Calculated properties

* FeCo₂ (space group #123), neutral cobalt vacancy defect (next to 8 Fe), 24-atom host supercell, Fe-rich regime: r2SCAN+rVV10 (remark: doubtful: it includes the strain energy of another functional's geometry) formation energy E_f 2.00 eV
* Mg₄Ce₂PtCu (space group #38): DFT (PBEsol) cell volume per atom 21.6 Å^3/atom
* Sn₂F₃Cl (space group #198), neutral tin vacancy defect (site 1 of 2), supercell size: 24 atoms: HSE06 hybrid DFT average outward relaxation of the first-neighbor shell around the defect -0.059 Å, displacement d_max of the most displaced host atom 1.270 Å
* SrMgAl₄ (space group #164): DFT (PBEsol) (remark: doubtful) density of states within about 0.4 eV of the Fermi energy 0.490 states/eV per atom
* Sc₄IrCu₂Zn (space group #166), neutral zinc vacancy defect, supercell size: 32 atoms: BEEF-vdW density of states within about 0.4 eV of the Fermi energy 0.768 states/eV per atom
* Al₈P₂As₃Sb₃ (space group #8), neutral arsenic vacancy defect (site 2 of 3), 32-atom supercell, elemental reference states: vdW-DF2 (remark: doubtful: it includes the strain energy of another functional's geometry) formation energy E_f 3.16 eV
* ruthenium monohydride (RuH) (space group #225), (001) facet, film 11.9 angstroms in thickness: HSE06 hybrid DFT calculated energy band gap 0.00 eV
* BeZn₂Te₂Se (space group #8): r2SCAN meta-GGA orientationally averaged effective hole mass (harmonic average) 0.293 m_e, GH 30.11 GPa, Hill-averaged Young's modulus 76.74 GPa, mixing enthalpy with respect to P3m1 BeZn₂Te₃ and P3m1 BeZn₂Se₃ 34.67 meV per atom, Voigt-Reuss-Hill Poisson ratio ν_VRH 0.275, isotropic aggregate VP 4.268 km/s
* Ag₃In (space group #194): r2SCAN+D3(BJ)+SOC ΔHf -0.06 eV per atom
* HfO2 (space group P42/nmc), Rh substituting for Hf, 1 in 8: r2SCAN meta-GGA ΔE_sub 10.19 eV
* MgSc₃Ru₂ (110) surface (space group #123), film 9.1 angstroms in thickness: PET-MAD-S 1.6 (machine-learned potential) surface formation energy 1.69 J/m^2
* HgBi₂ (101̄0) surface (space group #164), film 7.8 angstroms in thickness: HSE06 hybrid DFT (remark: doubtful: it includes the strain energy of another functional's geometry) surface formation energy 0.37 J/m^2